Simulation summary

r2SCAN+rVV10 predicts that an unsupported (100) nanosheet of 7 cation layers taken from cubic rock-salt MgO (Fm-3m) (1 Zn_Mg in a bare 3×3 cell of 79 Å², dopants in the first cation layer) (remark: not checked against measurements) has a mean change on doping in the bond vectors of cation layer 7, counted from the face near the dopants of 0.00 angstrom.